compound & system & method & remark & binding energy to a neighbouring Ir vacancy (positive if they attract) [eV] & barrier to hop into a neighbouring Ir vacancy [eV] \\
\hline
Ir-site P in amorphous Ir$_{45}$Ta$_{55}$ & average over sites & RPBE on r2SCAN geometries & not checked against measurements; a learned potential made the glass; only 1 site gave a value; sites were chosen for an easy hop of the host's atom & 0.27 & 0.11 \\